Calculated properties

Compound & System & Functional & Remark & Electric quadrupole coupling constant C_Q of the O-17 nucleus [MHz] \\
\hline
low-density non-crystalline InGaZnO$_4$ (mass density 5.24 g/cm³) & O atom (bonded to 1 Ga and 2 Zn at 1.83 to 1.97 Å), defect-free, melt-quenched sample 6 & HSE06 on r2SCAN geometries & such values missed their lab check; a learned potential made the glass & 5.35 \\
amorphous In-Ga-Zn oxide (In:Ga:Zn = 1:3:2) & O atom (bonded to 1 In, 1 Ga and 1 Zn; 2.95 Å from the defect) (the higher in coupling of 2 such) at an O vacancy holding one H (charge +1; as H on metal; the missing O was bonded to 2 In, 1 Ga and 1 Zn; nearest metals Ga at 1.7 Å, In at 2.1 Å, In at 2.6 Å, Zn at 2.6 Å and Ga at 3.7 Å) & LAK on r2SCAN geometries & such values missed their lab check; a learned potential made the glass & 5.60 \\